| Crystal | System | Theory | Remark | Integrated s spin density within the atom's PAW sphere [electrons] | Spin-up minus spin-down p occupancy of the atom's PAW sphere [electrons] | Atomic d spin population ρd within the PAW radius [electrons] |
|---|---|---|---|---|---|---|
| amorphous InGaZnO4 (a-InGaZnO4) | In atom (neighbours O at 2.08, 2.12, 2.12, 2.16 and 2.39 Å; nearest metal Zn at 3.25 Å; 2.48 Å from the defect) at an O vacancy (charge +1; the missing O was bonded to 1 In, 1 Ga and 1 Zn; nearest metals Ga at 1.9 Å, Zn at 2.3 Å, In at 2.5 Å, Zn at 3.2 Å and In at 3.4 Å) | DFT-r2SCAN | a learned potential made the glass; it may ionize in a larger cell; this form is never the stable one in HSE06 | 0.008 | 0.003 | 0.001 |